triclinic SbAsN2O2 in No. 1 / PBEsol / mean electronic relative permittivity 4.284 / long-wavelength refractive index (mean over directions) 2.070
tetragonal Ca4SnAs in No. 123 / PBEsol / volume 31 Å³ per atom